Computed values

When a complex of B on the Si site and O in an interstitial position in zinc-blende Si0.5Ge0.5 (ordered-alloy host, q=-1, quasi-Cs symmetry, formally C1) is calculated with DFT-r2SCAN (remark: the structure may be metastable in r2SCAN), the length of the O–Si bond at the defect center in a supercell of 64 lattice sites with single-k-point sampling is 1.601 Å, the average distance between the defect B and its 4 neighbouring Ge atoms in a supercell of 64 lattice sites sampled at a single k-point is 2.138 Å and the net μ_spin is 0 Bohr magnetons.